Within DFT-PBE, 2H-AlP is found to have a lowest zone-center optical phonon frequency (negative if imaginary) of 105.2 cm-1. A sheet of zirconium vanadium sulfide (ZrVS4) was studied in DFT-PBEsol, where its vacuum work function equals 5.8 eV.